Q: What does ωB97X-D3(BJ) give for gaseous GaMe2(OSiH3) (name: dimethyl(siloxo)gallium)?
A: The Hirshfeld partial charge on gallium is 0.60 e, the q_Hirshfeld per Me ligand is -0.13 e and the Hirshfeld charge on the siloxo ligand is -0.34 e.

Q: What does ωB97X-D3(BJ) give for gaseous GaCl2(PH3) (name: dichloro(phosphine)gallium)?
A: The Hirshfeld partial charge on gallium is 0.24 e, the Hirshfeld charge on each Cl atom is -0.27 e, the total Hirshfeld charge q of the PH3 moiety is 0.29 e, the integrated spin density on the Ga atom (Hirshfeld partitioning) is 0.69, the Hirshfeld ρs per Cl atom is 0.11 and the Hirshfeld spin population (Nα − Nβ) of the phosphine moiety is 0.10.

Task: estimate the ωB97X-D3(BJ) result for gaseous GaF(OH)2 (name: fluorodihydroxogallium).
Answer: Hirshfeld partial charge on gallium 0.73 e, Hirshfeld partial charge on fluorine -0.32 e and Hirshfeld q(OH) per ligand -0.21 e

Q: What does ωB97X-D3(BJ) give for gaseous Ga(tBu)2⁺ (singlet, cation of: bis(tert-butyl)gallium)?
A: The Hirshfeld partial charge on gallium is 0.73 e and the Hirshfeld charge on each tert-butyl ligand is 0.13 e.

Task: estimate the ωB97X-D3(BJ) result for gaseous Ga(O)H⁺ (doublet, cation of: hydridooxogallium).
Answer: Hirshfeld partial charge on gallium 1.05 e, Hirshfeld partial charge on oxygen -0.10 e, Hirshfeld partial charge on hydrogen 0.05 e, integrated spin density on the Ga atom (Hirshfeld partitioning) 0.06, integrated spin density on the O atom (Hirshfeld partitioning) 0.95 and integrated spin density on the H atom (Hirshfeld partitioning) -0.01

Task: estimate the ωB97X-D3(BJ) result for gaseous GaF3(py)⁻ (doublet, anion of: trifluoro(pyridine)gallium).
Answer: Hirshfeld partial charge on gallium 0.59 e, Hirshfeld charge on each F atom -0.38 e, Hirshfeld charge on the pyridine ligand -0.45 e, integrated spin density on the Ga atom (Hirshfeld partitioning) 0.02, Hirshfeld ρs per F atom 0.00 and Hirshfeld spin population on the pyridine ligand 0.98

Q: What does ωB97X-D3(BJ) give for gaseous GaFBr2 (name: dibromofluorogallium)?
A: The Hirshfeld partial charge on gallium is 0.55 e, the Hirshfeld partial charge on fluorine is -0.29 e and the Hirshfeld charge on each Br atom is -0.13 e.

Task: estimate the ωB97X-D3(BJ) result for gaseous GaHBr2⁺ (doublet, cation of: dibromohydridogallium).
Answer: Hirshfeld partial charge on gallium 0.64 e, Hirshfeld partial charge on hydrogen 0.01 e, Hirshfeld charge on each Br atom 0.18 e, integrated spin density on the Ga atom (Hirshfeld partitioning) 0.01, integrated spin density on the H atom (Hirshfeld partitioning) 0.00 and Hirshfeld ρs per Br atom 0.50